formula; space group; system; method; remark; result
defect-free O site near the all-amorphous interface of Al2O3 on InGaZn4O7; -; 5.1 Å into the amorphous Al2O3 from interface 2, total charge +1, reaction: O-H → H on another O, sought towards the channel's middle; r²SCAN + harmonic transition-state theory; "one path at one site in one model; the products have a lower arrangement; only H's modes are counted; no tunnelling; not checked against measurements"; "kinetic isotope effect on the reverse rate constant, k_H/k_D, at 125 °C 3.3; kinetic isotope effect on the reverse rate constant, k_H/k_D, at 400 °C 2.2"
amorphous indium gallium zinc oxide with an atomic ratio of In:Ga:Zn = 3:2:1; -; O atom (bonded to 2 In, 1 Ga and 1 Zn at 1.95 to 2.19 Å), defect-free, melt-quenched sample 2; r²SCAN with semicore states; "such values missed their lab check; a learned potential made the glass"; ¹⁷O quadrupole coupling constant (C_Q) 1.80 MHz
gaseous SiBr(NMe2)2⁺; -; singlet, cation of: bromobis(dimethylamido)silicon; ωB97X-D3(BJ); -; "r(Si-Br) 2.131 Å; Si–N distance (center to ligand) 1.649 Å; bromine–silicon–nitrogen angle 118 deg; N–Si–N angle 124 deg"
aqueous equilibrium [Hf(OH)4(H2O)2] + C2F3O2⁻ + H⁺ ⇌ [Hf(C2F3O2)(OH)3(H2O)3]; -; ligand, in any protonation state: trifluoroacetate; ωB97M-V/SMD//B3LYP-D4 with 12 explicit outer waters; not checked against measurements, and ωB97M-V/SMD's mean absolute error on binding constants is 1.8 log units; "log10 equilibrium constant (25 °C) 7.1; standard-state reaction Gibbs free energy (25 °C) -40.4 kJ/mol"
HfZrO4; Pc, #7; O_i, polar orthorhombic phase, Hf and Zr in alternate (001) planes, charge +1, spin 1/2, about C1 symmetry, nucleus: Zr with 7 O at 2.03 to 2.28 Å, 4.57 Å from the atom with the most spin; DD-PBE0 on HSE06 geometries; "this charge is never the stable one; the isotropic part is numerically unsure by about 3 MHz; the isotropic part lacks core polarization"; ⁹¹Zr isotropic hyperfine coupling constant -6.10 MHz
W substituting for one Si atom in the outermost atomic layer of Si-terminated PtSi(011); -; W relaxes to an off-site position, axes chosen so that b < a < c; RPBE on rescaled rev-vdW-DF2 geometries; the same calculation in rev-vdW-DF2 missed its lab check on pure metals; "substitutional formation energy E_form (W supplied by solid tungsten, Si removed to solid silicon) 3.11 eV; solute segregation energy (zero at the corresponding site 5.1 Å deep, negative where this site is more stable) -0.36 eV"
Pd; Fm-3m, #225; C_i migration; RPBE on rescaled r²SCAN geometries; "the same calculation in r2SCAN missed its lab check on diffusivities; run without spin, though r2SCAN would give the crystal moments"; "classical energy barrier to three-dimensional migration (no ZPE) 1.16 eV; migration energy E_m for three-dimensional diffusion including r2SCAN ZPE 1.15 eV"
(0001) surface of LaF3; -; reaction La(hfac)3* → La vacancy + La(hfac)3(g) at a top La atom (originally bonded to 9 F), cell area 1.33 nm²; ωB97M-V//r²SCAN+rVV10; "not checked against measurements; a state may be metastable; crowded by its periodic images"; energy required for desorption of the etch product 5.58 eV
the gas-phase dissociation YH3⁺ (rearranged) → YH2⁺ + H; -; -; ωB97M-V//ωB97X-D3(BJ); not checked against measurements; ΔE of dissociation at 0 K 1.79 eV
diamond cubic Si; Fd-3m; Ga on Si's site next to Ga on Si's site, charge -1, spin 1/2, about D3d symmetry, nucleus: Si with 4 Si at 2.34 to 2.36 Å, 3.88 Å from the atom with the most spin, mean of 12 alike; HSE; the isotropic part lacks core polarization; "A_iso(²⁹Si) 1.11 MHz; ²⁹Si anisotropic HFCC A_aniso (A∥ = A_iso + 2A_aniso) 0.15 MHz"
dissociative electron ionisation of an isolated SO2H2 molecule giving neutral HSO2, H⁺ and 2 outgoing electrons; -; -; B2GP-PLYP-D3(BJ)//ωB97X-D3(BJ); not checked against measurements; 0 K thermochemical limit for the reaction 16.45 eV
bare TiN(100); -; "reaction [C2H6N]* + Ru(PhEt)(Et-chd) → [C2H6N]Ru(PhEt)* + Et-chd (Ru(PhEt)(Et-chd) = (1-ethyl-1,4-cyclohexadiene)(ethylbenzene)ruthenium) at a full inhibitor layer of bis(dimethylamino)dimethylsilane (bound by SiMe2(NMe2)2 → SiC4H12N* + C2H6N*; 1.1 per nm²), 1.78 nm² cell"; r²SCAN+rVV10; "not checked against measurements; from a constrained structure, not a true saddle"; ΔE‡ relative to the separated reactants 2.22 eV
Ca-substituted perovskite BaTiO3 (5 Ca on Ba sites per 8 formula units); -; 1 SQS, SG Pmm2, stress = 0, pseudocubic a ≤ b ≤ c; r²SCAN+rVV10; "not checked against measurements; the perovskite cell's tilts and polarity may come from its cation order; includes local shifts around the defects"; "mean polar displacement Δ_Ti along a 0.000 Å; mean Ti polar displacement along the b axis 0.000 Å; c component of the average Ti polar displacement 0.199 Å"
polar orthorhombic (Pca21) Hf0.5Zr0.5O2 with Sr on 3.12% of the cation sites and compensating vacancies on 1.56% of the O sites; -; (111) layer strained biaxially by +2%, random alloy modelled by a single Zr16Hf15SrO63 SQS, no domain walls, long axis as 1 and polarization direction as 3, fluorite taken as the nonpolar reference; GGA-PBEsol; not checked against measurements; "33 component of the piezoelectric stress tensor e -1.27 C/m2; 31 component of the piezoelectric stress tensor e -2.02 C/m2; 32 component of the piezoelectric stress tensor e -1.75 C/m2; 15 component of the piezoelectric stress tensor e -0.40 C/m2; 24 component of the piezoelectric stress tensor e 0.66 C/m2"
formation of H2O and GeH2Cl(GeH3) from HCl and GeH2(OH)(GeH3) in aqueous solution; -; 1 molar in pure water, molecules treated as undissociated, explicit solvent omitted; ωB97M-V/C-PCM//B3LYP-D4; checked against only a few measurements; ΔG at 25 °C -47.5 kJ/mol
reaction Ir(acac)(CO)2* → Ir(acac)(CO)* + CO* on Ir(111) precovered with 7.4 Si per nm²; -; 1.61 nm² cell, acac: acetylacetonate; harmonic transition-state theory on RPBE//rev-vdW-DF2; "only an estimate, as no saddle converged; may be too fast, as any rise to the separated fragments isn't counted"; "decadic logarithm of the forward rate coefficient in s⁻¹ at 200 °C 7.9; decadic logarithm of the forward rate coefficient in s⁻¹ at 300 °C 8.9; decadic logarithm of the forward rate coefficient in s⁻¹ at 400 °C 9.7; common logarithm of the reaction probability per molecule striking the surface from the gas at 300 °C -6.2"
gas-phase dissociation Zn(CH2SiMe3)Cl → ZnCl + CH2SiMe3; -; -; B2GP-PLYP-D3(BJ)//ωB97X-D3(BJ); not checked against measurements; dissociation energy at 0 K 3.22 eV
amorphous InGaZnO4 of low density (5.24 g/cm³); -; O atom (bonded to 2 In and 1 Ga at 1.95 to 2.07 Å), defect-free, quenched sample 6; LAK on r²SCAN geometries; "such values missed their lab check; a learned potential made the glass"; ¹⁷O quadrupole coupling constant (C_Q) 4.94 MHz
cleavage of the Si–O bond by H3PO4 in water for the SiF3-OSi(OH)2F cluster model of SiO2; -; 3 added explicit waters, c(etchant) = 1 mol/L, along the associative path; PBE0-D3(BJ)/SMD//B3LYP-D4; "this method missed its lab check; the change with temperature is unreliable"; "log10 k (Eyring, per bond, k in s⁻¹, 80 °C, 1 M etchant) 5.2; log10 k (Eyring, per bond, k in s⁻¹, 160 °C, 1 M etchant) 4.4"
α-quartz SiO2; P3221, #154; Sb_Si, charge 0, spin 1/2, about C1 symmetry, nucleus: O with 1 Si at 1.61 Å and 1 Sb at 1.91 Å, 1.91 Å from the atom with the most spin; r²SCAN on HSE06 geometries; in a test radical the isotropic part was over 25% off the all-electron value; "isotropic ¹⁷O hyperfine constant A_iso -41.3 MHz; anisotropic part b of the ¹⁷O hyperfine interaction (A∥ = a_iso + 2b) -3.73 MHz"
the aqueous equilibrium [La(H2O)9]³⁺ + NH2OH ⇌ [La(NH2OH)(H2O)7]³⁺ + 2 H2O; -; ligand, in any protonation state: hydroxylamine; ωB97M-V/SMD//B3LYP-D4 with no outer waters; "this method missed its lab check; the method's mean absolute error on like measurements is 8.1 log units"; "log10 of the complex formation constant at 25 °C -1.9; standard-state reaction Gibbs free energy (25 °C) 11.0 kJ/mol"
amorphous MoO3 with 4.1 OH per nm² (a model of molybdenum's native oxide); -; reaction O-H* + HfCpCl3 → O-Hf(C5H5)Cl2* + HCl (HfCpCl3 = trichloro(cyclopentadienyl)hafnium), 1.46 nm² cell, gas at 10 Pa; transition-state theory on rev-vdW-DF2//r²SCAN+rVV10; "not checked against measurements; one patch of a glass that a learned potential made"; "Arrhenius-form activation energy for release of the gaseous product from the surface at 250 °C 0.47 eV; decadic logarithm of the rate constant for release of the gaseous product from the surface in s⁻¹ at 250 °C 11.5"
P42/nmc-phase ZrO2 whose cation sites are 6.25% Lu and whose O sites are 1.56% vacant, the vacancies compensating the dopant; -; coherent with the (111) plane of the polar phase at +2% biaxial strain, in its own most stable orientation, one SQS supercell (Zr30Lu2O63); r²SCAN; "the same calculation in r2SCAN+rVV10 missed its lab check; the tetragonal cell is distorted, and is tetragonal only on average"; "mean strain-clamped static permittivity, electronic plus ionic 60.4; clamped static out-of-plane κ for a fourfold axis about 55° to the film normal 30.6; smallest principal component of the clamped static dielectric tensor 21.5; intermediate principal static dielectric constant at constant strain 42.3; maximum principal static dielectric constant, strain-clamped 117.4"
gaseous NbO(OMe)⁻; -; quartet, anion of: methoxooxoniobium; PBE0-D3(BJ)//ωB97X-D3(BJ); "the doublet is spin-contaminated, so the true gap may differ much; a ground state's spin is unsure"; change in electronic energy from quartet to doublet 0.21 eV